First-principles data

Within vdW-DF-cx, PdNiGa<sub>2</sub> (P4/mmm) is found to have a mean density of states in a window of roughly ±0.2 eV centred on E<sub>F</sub> of 0.444 states/eV per atom and a Fermi velocity averaged over the Fermi surface of 6.531 10⁵ m/s.
Within DFT-r2SCAN, La<sub>2</sub>Rh (R-3m) (-1.6% (0001) biaxial strain) is found to have a mean density of states in a window of roughly ±0.2 eV centred on E<sub>F</sub> of 1.014 states/eV per atom, a Fermi velocity averaged over the Fermi surface of 3.584 10⁵ m/s, a strain-induced change in total energy of 2.169 meV atom⁻¹ and an average of the two in-plane principal stresses (tension taken as positive) of -0.835 GPa.
Within BLYP, Ti4TaAg3 (P4/mmm) is found to have a mean density of states in a window of roughly ±0.2 eV centred on E<sub>F</sub> of 1.187 states/eV per atom.
Ta<sub>2</sub>Nb<sub>7</sub> (C2/m) (-2% (100) biaxial strain) was studied in r2SCAN+SOC, where its mean density of states in a window of roughly ±0.2 eV centred on E<sub>F</sub> equals 1.399 states/eV per atom.
MgY<sub>2</sub>Au (P4/mmm) was studied in optB88-vdW, where its mean density of states in a window of roughly ±0.2 eV centred on E<sub>F</sub> equals 0.811 states/eV per atom and its Fermi velocity averaged over the Fermi surface equals 3.266 10⁵ m/s.
delta-Al3Ni2 (P-3m1) (-1% uniaxial strain along [11-20]) was studied in HISS, where its mean density of states in a window of roughly ±0.2 eV centred on E<sub>F</sub> equals 0.193 states/eV per atom, its strain-induced change in total energy equals 0.952 meV atom⁻¹ and its uniaxial stress (+ tensile, − compressive) equals -2.296 GPa.
LaMo<sub>2</sub>Si<sub>2</sub>C (P4/mmm) was studied in BEEF-vdW, where its mean density of states in a window of roughly ±0.2 eV centred on E<sub>F</sub> equals 0.506 states/eV per atom.
Within DFT (LDA), NbWSe<sub>2</sub>Te<sub>2</sub> (P3m1) is found to have a mean density of states in a window of roughly ±0.2 eV centred on E<sub>F</sub> of 0.568 states/eV per atom.
NbWV<sub>2</sub>Ge<sub>2</sub> (P4mm) was studied in DFT-PBEsol, where its mean density of states in a window of roughly ±0.2 eV centred on E<sub>F</sub> equals 0.725 states/eV per atom.
Lu<sub>3</sub>InS (Pm-3m) was studied in optB86b-vdW, where its mean density of states in a window of roughly ±0.2 eV centred on E<sub>F</sub> equals 0.466 states/eV per atom.
Within rVV10, Mo<sub>2</sub>Ga (I4/mmm) is found to have a mean density of states in a window of roughly ±0.2 eV centred on E<sub>F</sub> of 0.895 states/eV per atom and a Fermi velocity averaged over the Fermi surface of 3.162 10⁵ m/s.
Within BEEF-vdW, NbAu (P4/mmm) is found to have a mean density of states in a window of roughly ±0.2 eV centred on E<sub>F</sub> of 0.913 states/eV per atom, a Fermi velocity averaged over the Fermi surface of 5.090 10⁵ m/s, a Hill-averaged shear modulus G<sub>H</sub> of 64.89 GPa, a Young's modulus E in the Hill approximation of 172.3 GPa, a C<sub>11</sub> of 238.3 GPa and a C<sub>12</sub> of 106.3 GPa.
YNi<sub>4</sub>Sn (Cmmm) (with the lattice vectors of YNi<sub>4</sub>Ge) was studied in DFT-PBEsol, where its mean density of states in a window of roughly ±0.2 eV centred on E<sub>F</sub> equals 0.651 states/eV per atom.
Within WC, RuO<sub>2</sub> (ruthenium dioxide) (P4<sub>2</sub>/mnm) (biaxially strained by +3% in the (110) plane, cell otherwise fixed) is found to have a mean density of states in a window of roughly ±0.2 eV centred on E<sub>F</sub> of 0.627 states/eV per atom.
Within DFT (LDA), HgGaBr (P3m1) (with the lattice vectors of HgGaCl) is found to have a mean density of states in a window of roughly ±0.2 eV centred on E<sub>F</sub> of 0.035 states/eV per atom.
Within DFT-PBEsol, CaZn2AlSi (Imm2) is found to have a mean density of states in a window of roughly ±0.2 eV centred on E<sub>F</sub> of 0.196 states/eV per atom, an orientationally averaged unscreened plasma frequency of 4.656 eV and a product of resistivity and electron mean free path, averaged over directions of 20.67 10⁻¹⁶ Ω m².
MgZr<sub>3</sub> (I4/mmm) (-1.5% (001) biaxial strain) was studied in DFT-PBEsol (remark: doubtful: the average over energy may be far from the value at the Fermi level itself, and can even change the other way), where its mean density of states in a window of roughly ±0.2 eV centred on E<sub>F</sub> equals 0.761 states/eV per atom.
Within OFR2, LiO<sub>8</sub> (C2) (biaxially strained by -2.4% in the (001) plane, cell otherwise fixed) is found to have a mean density of states in a window of roughly ±0.2 eV centred on E<sub>F</sub> of 0.252 states/eV per atom.
InGa<sub>2</sub>NAs<sub>2</sub> (Cm) was studied in DFT-HSE06, where its mean density of states in a window of roughly ±0.2 eV centred on E<sub>F</sub> equals 0.020 states/eV per atom.
Within optB88-vdW, BaCaLa2Cu (P4/mmm) is found to have a mean density of states in a window of roughly ±0.2 eV centred on E<sub>F</sub> of 1.421 states/eV per atom.
RhNiAl<sub>2</sub> (Cmmm) was studied in DFT-HSE06 (remark: doubtful: it relaxed to a cell whose proportions differ from the given one's by over 8%), where its mean density of states in a window of roughly ±0.2 eV centred on E<sub>F</sub> equals 0.279 states/eV per atom and its Fermi velocity averaged over the Fermi surface equals 8.146 10⁵ m/s.
Zr<sub>2</sub>CoSi<sub>2</sub> (C2/m) (uniaxial strain ε = +1.6% along [010]) was studied in HISS, where its mean density of states in a window of roughly ±0.2 eV centred on E<sub>F</sub> equals 0.401 states/eV per atom, its strain-induced change in total energy equals 2.955 meV atom⁻¹ and its uniaxial stress (+ tensile, − compressive) equals 3.885 GPa.
Within DFT (LDA), WB<sub>4</sub> (tungsten tetraboride) (P6<sub>3</sub>/mmc) is found to have a mean density of states in a window of roughly ±0.2 eV centred on E<sub>F</sub> of 0.105 states/eV per atom.
Within DFT-HSE06, MnCo (Pmma) (biaxially strained by +1% in the (001) plane, cell otherwise fixed) is found to have a mean density of states in a window of roughly ±0.2 eV centred on E<sub>F</sub> of 0.445 states/eV per atom, a Fermi velocity averaged over the Fermi surface of 5.634 10⁵ m/s, a strain-induced change in total energy of 4.911 meV atom⁻¹ and an average of the two in-plane principal stresses (tension taken as positive) of 7.602 GPa.